Formula & System & Theory & Remark & Hf 4f7/2 BE shift from the substrate signal [eV] & ΔBE_initial(Hf 4f7/2) vs. substrate peak [eV] & Screening component of the substrate-referenced hafnium 4f7/2 binding-energy shift [eV] \\
\hline
pristine (001) facet of m-HfO₂ & surface Hf atom (bonded to 5 O and H, and to C of the adsorbate; 0.8 Å below the adsorbate-free surface's top heavy atom) beside intact adsorbed ZnEt2, adsorbate coverage of 0.95 per nm² & r²SCAN ΔSCF on r²SCAN+rVV10 geometries & its lab check passed, but had no case like this; the surface is metastable, as it has a lower form; less sure for a transition metal in a compound & 0.24 & 0.19 & 0.05 \\